DFT results

crystal	symmetry	case	theory	remark	result
SnHgAg2S2Te2	C2, #5	Tl_Hg, sublattice concentration 1/4	GGA-PBEsol	doubtful	net spin moment of the cell 0.282 μB; largest spin moment on one atom 0.036 μB
ZnAg4Ca5	P4/mmm, #123	(110) facet, t_film = 7.8 Å	r²SCAN	doubtful	density of states within about 0.2 eV of the Fermi level 0.702 states/eV per atom
Al2In3Sb5	Imm2, #44	(100) facet, t_film = 6.8 Å	GGA-PBEsol	doubtful: the gap is so narrow that the bands may be crossed or inverted	computed band gap 0.10 eV
CaNi4Sn2	I4/mcm	-	HSE03	-	density of states within about 0.4 eV of the Fermi level 0.422 states/eV per atom
Zn2MgS2Te	Imm2, #44	-	SevenNet-l3i5 (machine-learned potential)	-	formation energy -0.82 eV/atom
CoCrTi2	Fm-3m, #225	(110) facet, t_film = 6.3 Å	vdW-DF-C09	-	density of states within about 0.2 eV of the Fermi level 1.070 states/eV per atom; spin polarisation near the Fermi level -30.03 %; largest spin moment on one atom 2.554 μB
AlBaLiF6	P312, #149	(11-20) facet, t_film = 7.7 Å	vdW-DF-C09	doubtful: it includes the strain energy of another functional's geometry	surface energy 0.84 J/m2
GaCoFeV	F-43m, #216	-	GGA-PBEsol	-	density of states within about 0.4 eV of the Fermi level 0.861 states/eV per atom; spin polarisation near the Fermi level 43.95 %; largest spin moment on one atom 0.564 μB
Cd2MgS2Se	Imm2, #44	(100) facet, t_film = 4.1 Å	HISS	-	computed band gap 3.75 eV
chalcopyrite MgSiAs2	I-42d	-	GGA-PBEsol	-	shear modulus (Hill average) 27.00 GPa; Young's modulus (Hill average) 70.82 GPa; elastic constant C11 99.44 GPa; elastic constant C12 45.91 GPa; elastic constant C13 53.22 GPa; elastic constant C33 67.99 GPa
AlB2PAs2	Imm2, #44	S_As, sublattice concentration 1/18	HSE	-	substitution energy 1.35 eV
Ga4AuPt3Y2	P-4m2, #115	V_Pt^{0} (4-fold site), 30-atom supercell, elemental reference states	r²SCAN	-	formation energy 1.71 eV